Computed values

a (001) superlattice of rutile TiO2 and GeO2, 1 and 3 cation planes in turn, stress-free, space group Cmmm; DFT-PBEsol (remark: not checked against measurements); ω_min of the optical phonons at Γ (12-atom cell, nonanalytic term excluded): 114 1/cm; max. optical phonon freq. at Γ (12-atom cell, no NAC): 809 1/cm
the gas-phase dissociation Rh(CO)(NH3)⁻ → Rh(NH3)⁻ + CO; ωB97M-V//ωB97X-D3(BJ) (remark: not checked against measurements; unsure, as CCSD(T) disagrees); 0 K dissociation energy: 2.87 eV